DFT results

[r2SCAN with HSE06 band edges] Ti2Ni2GaSb in I-42d, No. 122, N-on-Sb substitution (NSb), Δμ at the growth limit of lowest defect ΔHf (remark: further charges may be stable): formation energy with Fermi level in mid gap = 6.09 eV
[r2SCAN with HSE06 band edges] orthorhombic dicalcium silicide, P-on-Si substitution (PSi), Δμ at the growth limit of lowest defect ΔHf (remark: further charges may be stable): formation energy with Fermi level in mid gap = 0.05 eV
[HSE06] (10-11) MgPdO3 surface in R3c, No. 161, terminated by O over Pd, O and Mg, from the bulk band edges: ionization energy = 7.26 eV
[r2SCAN+rVV10 with HSE06 band edges] SiAsTe3 in R-3, F on Te's site (remark: further charges may be stable): transition level above valence band (+1/-1) = 0.50 eV, transition level below conduction band (+1/-1) = 0.53 eV, transition level above valence band (-1/-3) = 0.65 eV, transition level below conduction band (-1/-3) = 0.38 eV